Simulation summary

| Formula | Space group | Case | Theory | Magnetic moment per atom [μB per atom] |
|---|---|---|---|---|
| Bi2MnFeO6 | R3, no. 146 | biaxially strained by +3% in the (0001) plane | DFT (PBEsol) | 0.70 |